Computed values

Q: What does r²SCAN ΔSCF on r²SCAN+rVV10 geometries give for a surface Ru atom (bonded to 9 Ru, and to C and Ru of the adsorbate; 0.1 Å below the adsorbate-free surface's top heavy atom) beside reacted tricarbonyl(2,3-dimethylbutadiene)ruthenium (split into C8H10O2Ru (on Ru) and CO (on Ru)) on bare (0001)-oriented ruthenium surface (adsorbed at an areal density of 0.99/nm²) (remark: its lab check passed, but had no case like this; other products may be lower)?
A: The Fermi-referenced Ru 3d5/2 XPS binding energy calibrated to a single measured peak is 279.69 eV, the Ru 3d5/2 core-level shift with respect to the substrate line is -0.30 eV, the initial-state part of BE(Ru 3d5/2) − BE(substrate Ru 3d5/2) is -0.32 eV and the screening component of the substrate-referenced ruthenium 3d5/2 binding-energy shift is 0.02 eV.

Q: What does LAK + Boltzmann transport with a constant relaxation time give for Ca6Cu2Sn7 [C2/m] (r2SCAN structure, axes b < c < a) (remark: the same calculation in r2SCAN missed its lab check on Hall coefficients for a constant mean free path; so anisotropic that a polycrystal's value can lie far from the mean)?
A: The orientationally averaged weak-field ordinary Hall coefficient at 295 K is 6.74 ×10⁻¹⁰ m³/C.

Task: estimate the r²SCAN+rVV10 result for a full inhibitor layer of hexafluoroacetylacetone (enol) (bound by Hhfac + OH* → C5HO2F6* + H2O) on amorphous Al2O3 with 7.2 OH per nm² (1.11 nm² cell, 2.7 molecules per nm²) (remark: one patch of a glass that a learned potential made; the slab has a lower form).
Answer: diameter of the largest gap after removing the most weakly bound molecule 2.9 Å, fractional coverage based on van der Waals radii 0.95, maximum pinhole diameter 1.4 Å and ⟨z_top⟩ of the adsorbed molecules relative to the surface 3.5 Å

Task: estimate the ωB97M-V//ωB97X-D3(BJ) result for gaseous Mo(NtBu)2(NH2) (name: amidobis(tert-butylimido)molybdenum).
Answer: Mo 4d character of the vertically ionized orbital 59 %, Mo 5s character of the vertically ionized orbital 21 %, N 2p character of the vertically ionized orbital 14 %, vacated-MO fraction outside the free atoms' occupied AO shells (vertical ionization) 4 % and RMS radius of the vertically ionized orbital 1.5 Å

Task: estimate the ωB97X-D3(BJ) result for gaseous Ni(OAc) (name: (acetato)nickel).
Answer: Ni partial atomic charge (Hirshfeld) 0.33 e, Hirshfeld charge on the acetato ligand -0.33 e, Hirshfeld ρs(Ni) 0.93 and Hirshfeld spin population on the acetato ligand 0.07

Q: What does ωB97M-V//ωB97X-D3(BJ) give for the gas-phase dissociation GeCl3Br⁺ → GeCl3 + Br⁺ (remark: not checked against measurements)?
A: The E_diss at 0 K is 3.99 eV.

Q: What does r2SCAN meta-GGA give for the 21 non-hydroxyl O atoms (those within 4 Å of the defect) at an O vacancy holding two H (charge +2; as one H on metal and a hydroxyl; the missing O was bonded to 2 In, 1 Ga and 1 Zn; nearest metals In at 2.0 Å, Zn at 2.1 Å, Ga at 2.3 Å, In at 2.8 Å and Zn at 3.2 Å) in InGaZnO4 in the amorphous state (remark: not checked against measurements; a learned potential made the glass; without the cell's charged background, about 0.2 eV higher per unit of positive charge)?
A: The average initial-state O 1s BE shift vs. the same atoms in the defect-free cell is 0.22 eV.

Q: What does r2SCAN meta-GGA give for Ru on Sr's site in cubic SrTiO3 [Pm-3m] (remark: this charge state isn't settled)?
A: The nearest-neighbor Ru-O distance (charge state +4) is 1.64 Å, the distance of the Ru atom from the lattice site, charge +4 is 0.95 Å, the nearest-neighbor Ru-O distance (charge state +2) is 1.92 Å and the distance of the Ru atom from the lattice site, charge +2 is 1.03 Å.

Task: estimate the PBEsol ΔSCF on r²SCAN+rVV10 geometries result for a C atom (bonded to 2 H and 2 C; C-C 1.50 to 1.52 Å) of gaseous (1,5-cyclooctadiene)(ethylcyclopentadienyl)iridium (Ir(EtCp)(cod)) (isolated molecule) (remark: its lab check passed, but lacked some of these elements).
Answer: EB(C 1s) (E_vac = 0, calibrated to one experimental line) 290.67 eV and ΔBE(C 1s) vs. gas-phase CH4 (reference C bonded to 4 H) -0.17 eV

Task: estimate the LC-ωPBE-D3(BJ)/SMD//B3LYP-D4 result for aqueous Ge-H hydrolysis of the SiGe model cluster Ge(SiH3)(OH)2-H by H2O (3 additional explicit water molecules, pure water, associative mechanism) (remark: this method missed its lab check; the change with temperature is unreliable; ωB97M-V's barriers for Ge and SiGe are far above those from measured etch rates).
Answer: log₁₀(k_TST/s⁻¹) per bond (pure H₂O, 80 °C) -10.0 and log₁₀(k_TST/s⁻¹) per bond (pure H₂O, 160 °C) -7.3

Q: What does r²SCAN+rVV10 on rescaled rev-vdW-DF2 geometries give for one Mo atom replacing one Si atom 3.1 Å under the Si-terminated (111) face of TiSi2 in the C54 structure (a < b < c setting) (remark: the same calculation in rev-vdW-DF2 missed its lab check on pure metals; the clean surface is partly reconstructed)?
A: The substitutional formation energy E_form (Mo supplied by solid molybdenum, Si removed to solid silicon) is 1.09 eV and the segregation energy relative to the equivalent site 4.4 Å below the surface (negative if this site is favored) is -0.58 eV.

Task: estimate the r²SCAN+rVV10//rev-vdW-DF2 result for dissociation of adsorbed Al(C2H5)I2 into Al(C2H5)I* and I* on Al-terminated Al3Ta(110) (remark: this method puts whole depositions too far uphill).
Answer: reaction energy with each species adsorbed separately 0.30 eV

Task: estimate the r2SCAN meta-GGA result for a F_O-Mg_Hf pair in m-hafnium(IV) oxide (charge -1, on the O site with 3 Hf at 2.04 to 2.14 Å, atom: Mg with 6 O at 2.01 to 2.48 Å and 1 F at 2.19 Å, part of the defect).
Answer: Mg Bader charge q (ground state) 1.71 e

Task: estimate the PBEsol on rescaled r²SCAN geometries result for an unsupported nanowire of diameter 0.64 nm with its axis along [111], made of rhodium monosilicide [P2_13, #198] (modeled as a periodic Rh10Si10 cell of 20 atoms) (remark: not checked against measurements).
Answer: excess energy with respect to bulk at 0 K 1.222 eV atom⁻¹ and excess energy per unit nominal surface area at 0 K 2.43 J m-2

Task: estimate the r²SCAN+rVV10//rev-vdW-DF2 result for CH2CH adsorbed on Hf/N-terminated HfN(100) (remark: the same calculation in rev-vdW-DF2 missed its lab check; the program warned about an electronic state).
Answer: formation energy relative to CH4(g) and H2(g) 2.01 eV

Task: estimate the HSE06 hybrid DFT result for Y_Al in wurtzite aluminium nitride (most favourable atomic arrangement for each defect charge) (remark: not checked against measurements).
Answer: change in defect formation energy at -1.5% volumetric strain under hydrostatic deformation, charge state 0 251 meV, change in defect formation energy at +1.5% volumetric strain under hydrostatic deformation, charge state 0 -244 meV, change in defect formation energy at -2% biaxial strain in the (001) plane for charge state 0 570 meV, change in defect formation energy at +2% biaxial strain in the (001) plane for charge state 0 -592 meV, change in defect formation energy at -1% strain under uniaxial stress along [100] for charge state 0, most favorable orientation 101 meV and change in defect formation energy at +1% strain under uniaxial stress along [100] for charge state 0, most favorable orientation -107 meV

Q: What does r2SCAN meta-GGA give for an O atom (bonded to 2 In and 1 Zn; 3.53 Å from the defect) at interstitial H (charge -1; as a hydroxyl; nearest metals Zn at 2.6 Å, In at 2.7 Å, In at 2.7 Å, In at 2.8 Å and Zn at 3.0 Å) in amorphous In-Ga-Zn-O (In:Ga:Zn = 2:1:2) (remark: not checked against measurements; a learned potential made the glass; metals trap two of the electrons, and in HSE06 such forms are almost never as stable as charge +1; includes a lasting rearrangement of the glass; without the cell's charged background, about 0.2 eV higher per unit of positive charge; with the core hole its sign may differ)?
A: The O 1s BE shift (initial state only) vs. mean O BE of the defect-free film is -0.63 eV and the ΔEB(O 1s, initial state) with respect to the same site in the defect-free cell is -0.30 eV.

Q: What does B2GP-PLYP-D3(BJ)//ωB97X-D3(BJ) give for the gas-phase dissociative electron attachment e⁻ + Nb(NtBu)Cl2 → NbCl2 + NtBu⁻ (remark: not checked against measurements)?
A: The thermochemical threshold Eth(0 K) is 5.50 eV.

Q: What does r²SCAN+rVV10 give for the reaction SiH2* → SiH* + H* (decomposition of an adsorbed fragment; the group's H moves to a surface Si atom that is bonded to its site) bridging neighbouring atoms of two dimers in one row (Si and Si) on otherwise clean Si(001) surface in its 2×1 reconstruction under +1.5% in-plane strain (slab model with a 2.44 nm² lateral cell) (remark: not checked against measurements; a bare dimer is flat rather than buckled in some state; a state with two lone dangling bonds may have a lower, spin-polarized form; on this stretched face a flat dimer may be lower)?
A: The ΔrE is 0.12 eV.

Q: What does r²SCAN on r²SCAN+rVV10 geometries give for a C atom (in CH3; bonded to 3 H, and to 3 Rh of the surface) of reacted ZnMe2 (split into CH3Zn (on Rh) and CH3 (on Rh)) on bare Rh(111) (coverage 1.01 per nm²) (remark: other products may be lower)?
A: The ground-state QTAIM charge of C is -0.36 e, the Bader charge on core-ionised C, counting the hole's positive charge is -1.16 e and the change in adsorbate Bader electron population from the ground state to the core-hole state (overestimates electron transfer) is 0.74.

Task: estimate the RPBE-D3//r²SCAN+rVV10 result for Al(NMe2)3 adsorbed on α-quartz SiO2(0001) with 9.7 geminal silanols per nm² (coverage 0.70 per nm², intact) (remark: the same calculation in r2SCAN+rVV10 missed its lab check; counts from the monomer, though the vapour can be largely dimers; at best metastable, as a reacted form is lower in r2SCAN+rVV10).
Answer: adsorbate binding energy Eb (more negative = stronger binding) -0.36 eV

Task: estimate the LC-ωPBE-D3(BJ)/SMD//B3LYP-D4 with no outer waters result for the aqueous conversion of [Co(C3H4N2)(OH)(H2O)4]⁺ (octahedral, quartet, ligand bound by 1 ring N, protonated at ring N) to [Co(C3H3N2)(H2O)5]⁺ (octahedral, quartet, ligand bound by 1 ring N) (balanced by liquid water; ligand, in any protonation state: pyrazole) (remark: not checked against measurements).
Answer: Gibbs energy change under standard-state conditions at 25 °C 10.7 kJ/mol

Q: What does r²SCAN + T-matrix give for Al_C in zinc blende carborundum (q = +3, 2 unpaired spins, Al relaxed into an interstitial-vacancy-like geometry) (remark: not checked against measurements; the defect's scattering is probably a little low; a weak resonance can come from the cell's size; leaves out scattering by the defect's spin or reorientation)?
A: The phonon-scattering resonance frequency f_res is 5.0 THz.

Task: estimate the scalar-relativistic ωB97M-V result for an isolated pair of neutral Co and Br atoms (lowest electronic state found, relative to the separate atoms) (remark: not checked against measurements).
Answer: interaction energy ΔE_int at 2 Å -2.677 eV

Q: What does LAK on r²SCAN geometries give for an In atom (bonded to 5 O; to 4 O without the defect; 2.63 Å from the defect) at interstitial H (charge -1; as a hydroxyl; nearest metals In at 2.6 Å, In at 2.7 Å, In at 2.7 Å, Zn at 2.9 Å and Zn at 3.1 Å) in amorphous indium zinc oxide with an atomic In:Zn ratio of 1:1 (remark: such values missed their lab check, which had only other elements; a learned potential made the glass; metals trap two of the electrons, and in HSE06 such forms are almost never as stable as charge +1; includes a lasting rearrangement of the glass)?
A: The nuclear quadrupole interaction constant C_Q(¹¹⁵In) is -286 MHz.

Task: estimate the RPBE+D4 result for Mo self-diffusion along the metastable form of the coincidence interface of Mo(110) with two sheets of graphene (16:22 coincidence cell, 6.2° rotation, graphene strained -0.1% and -2.6%) (remark: the same calculation in r2SCAN missed its lab check; an idealized interface; its dispersion energy is unsure; the clean interface may be only metastable).
Answer: v_Mo migration energy, [-111] direction 1.61 eV, v_Mo migration energy, [1-12] direction 1.61 eV, activation energy for Mo self-interstitial migration along [-111] 0.25 eV and activation energy for Mo self-interstitial migration along [1-12] 0.25 eV

Q: What does LAK + Landauer transport give for F at the Σ3(111)[1-10] coherent twin boundary in fcc Cu (Cu-site substitution, solute areal density 1.51 nm⁻²) (remark: the same calculation in r2SCAN missed its lab check on pure metals' clean boundaries; the solute hardly binds there; the solute's site lies off the boundary plane; may not be converged)?
A: The ΔγGB (specific resistance change from the clean GB) is 0.161 fΩ m², the RA is 0.187 fΩ m², the mean electron reflectivity is 17.2 % and the conductance per area from the Landauer formula is 0.9226 ×10¹⁵ S/m².

Q: What does binary-encounter-Bethe (BEB) theory on Hartree-Fock orbitals with an ωB97M-V threshold give for gaseous Ni(EtCp)(OH) (name: (ethylcyclopentadienyl)(hydroxo)nickel) (remark: not checked against measurements; its ionization threshold is unsure; Hartree-Fock's electronic state may differ from DFT's)?
A: The Maxwellian-averaged ionization rate coefficient at an electron temperature of 2 eV is 5.8e-16 m³/s, the Maxwellian-averaged ionization rate coefficient at an electron temperature of 3 eV is 4e-15 m³/s, the Maxwellian-averaged ionization rate coefficient at an electron temperature of 5 eV is 2.4e-14 m³/s and the Maxwellian-averaged ionization rate coefficient at an electron temperature of 10 eV is 1.2e-13 m³/s.

Q: What does ωB97M-V without VV10//ωB97X-D3(BJ) give for gaseous GeH3(NHtBu) (name: (tert-butylamino)germane)?
A: The total dipole moment is 0.87 D.

Q: What does TASK on r²SCAN geometries give for R3m InGaZnO4 with 25% of the Ga atoms replaced by Ge (3.1×10²¹ cm⁻³) (crystalline, Ga and Zn in distinct layers, ordered neutral dopants, lattice constants fixed at pristine r2SCAN values, SOC neglected) (remark: the same calculation in HSE06 missed its lab check)?
A: The optical band gap widening of the undoped host with the same number of electrons in the rigid-band model is 1.906 eV, the electron optical mass (pristine host, rigid-band model, same carrier concentration) is 0.655 m_e and the unscreened plasmon energy of the undoped host at matched electron density in the rigid-band approximation (RBA) is 2.54 eV.

Task: estimate the HSE06 hybrid DFT result for C_Ga in cubic gallium(III) antimonide (remark: this method missed its lab check).
Answer: minimum stable charge state -1 e

Q: What does HSE06-D3(BJ) on r²SCAN+rVV10 geometries give for a bilayer of H-WSTe (Te-W-S from the bottom) on WSe2 sliding from AbA BcB to AbA CaC stacking (sites lettered from the bottom, anions in capitals, strained to a common lattice) (remark: not checked against measurements)?
A: The change in the electrostatic potential offset (upper vacuum plateau minus lower) is 63.5 mV and the magnitude of ΔP_2D/2 on switching (out-of-plane dipole per unit area) is 0.281 pC/m.